Within r2SCAN, hcp Y (spin polarization neglected) is found to have a formation energy per atom of 0.0 eV atom⁻¹.
cubic W3Ni2N in P4132, No. 213 was studied in r2SCAN, where its total magnetic moment per atom equals 0.0 μB per atom.
Within r2SCAN, an orthorhombic ordered In0.5Ga0.5N(120) slab in Pmc21, No. 26 is found to have a surface energy γ of 1.6 J/m2.
a trigonal Al(NH3)PO4(10-12) slab in P3, No. 143 was studied in r²SCAN+D4, where its surface energy γ equals 0.9 J/m2.